substitutional Be on the Ni site in amorphous Ni₆₀Nb₄₀, mean over sites by RPBE on r²SCAN geometries (remark: not checked against measurements; a learned potential made the glass; some hops differ from the host atom's; only 2 sites gave a value; sites were chosen for an easy hop of the host's atom) => binding energy to a neighbouring Ni vacancy (positive if they attract) -0.18 eV
substitutional Zn on the Ni site in amorphous Ni₆₀Nb₄₀, mean over sites by RPBE on r²SCAN geometries (remark: not checked against measurements; a learned potential made the glass; only 2 sites gave a value; sites were chosen for an easy hop of the host's atom) => binding energy to a neighbouring Ni vacancy (positive if they attract) 0.11 eV, barrier to hop into a neighbouring Ni vacancy 0.06 eV
substitutional B on the Ni site in amorphous Ni₅₀Ta₅₀, mean over sites by PBEsol on r²SCAN geometries (remark: not checked against measurements; a learned potential made the glass; only 2 sites gave a value; sites were chosen for an easy hop of the host's atom) => binding energy to a neighbouring Ni vacancy (positive if they attract) 0.38 eV, barrier to hop into a neighbouring Ni vacancy 1.40 eV
substitutional Hf on the Ni site in amorphous Ni₅₀Zr₅₀, mean over sites by RPBE on r²SCAN geometries (remark: not checked against measurements; a learned potential made the glass; some hops differ from the host atom's; only 1 site gave a value; sites were chosen for an easy hop of the host's atom) => binding energy to a neighbouring Ni vacancy (positive if they attract) 0.11 eV
substitutional Sn on the Ni site in amorphous Ni₅₀Ta₅₀, mean over sites by PBEsol on r²SCAN geometries (remark: not checked against measurements; a learned potential made the glass; only 2 sites gave a value; sites were chosen for an easy hop of the host's atom) => binding energy to a neighbouring Ni vacancy (positive if they attract) 0.36 eV